DFT results

Ba8ZnGa2(110) slab in C2/m, 11.0-Å-thick slab by HSE06 (remark: doubtful: it includes the strain energy of another functional's geometry) → specific surface energy 0.4 J/m^2
CuSn2(100) slab in Pnma, 8.0-Å-thick slab by HSEsol (remark: doubtful: it includes the strain energy of another functional's geometry) → specific surface energy 0.7 J/m^2
CuInO3(11-20) slab in R3m, 8.5-Å-thick slab by MACE-MPA-0 (machine-learned potential) (remark: doubtful: the cells may differ in a second way, such as a distortion that only some of them made, so their differences needn't come from the stated change) → specific surface energy 0.7 J/m^2
Mg2InN(11-20) slab in P63/mmc, 4.8-Å-thick slab by r²SCAN → specific surface energy 1.3 J/m^2
Hg2ZnSTe2 in P3m1, (11-20) surface, 4.4 Å film by r²SCAN → specific surface energy 0.1 J/m^2
MgCd4Se5(010) slab in Cm, 4.3-Å-thick slab by vdW-DF-cx (remark: doubtful: it includes the strain energy of another functional's geometry) → specific surface energy 0.4 J/m^2
BaGa2Ge2(10-11) slab in P-3m1, 6.7-Å-thick slab by SevenNet-l3i5 (machine-learned potential) → specific surface energy 0.3 J/m^2
MgPb2SSe2 in Imm2, (010) surface, 8.8 Å film by PBEsol → specific surface energy 0.3 J/m^2
RuPd2NiGe2(001) slab in P42/nmc, 12.7-Å-thick slab by r²SCAN → specific surface energy 1.3 J/m^2
Ca4PbTe5(110) slab in I4/mmm, 9.5-Å-thick slab by HISS (remark: doubtful: it includes the strain energy of another functional's geometry) → specific surface energy 0.3 J/m^2
Ti3FeRh2(101) slab in P4/mmm, 8.4-Å-thick slab by PBEsol → specific surface energy 2.6 J/m^2
MgZr2Ti(110) slab in P4/mmm, 4.3-Å-thick slab by SOGGA (remark: doubtful: it includes the strain energy of another functional's geometry) → specific surface energy 1.6 J/m^2
InAl2P3(010) slab in Cc, 11.9-Å-thick slab by r²SCAN → specific surface energy 0.9 J/m^2
ScZrTaO6(100) slab in P42nm, 4.8-Å-thick slab by WC (remark: doubtful: it includes the strain energy of another functional's geometry) → specific surface energy 1.2 J/m^2
MgNb2S4(100) slab in Pnnm, 11.5-Å-thick slab by r²SCAN → specific surface energy 1.6 J/m^2
SrLaCo(100) slab in Cmcm, 7.8-Å-thick slab by PBEsol → specific surface energy 0.7 J/m^2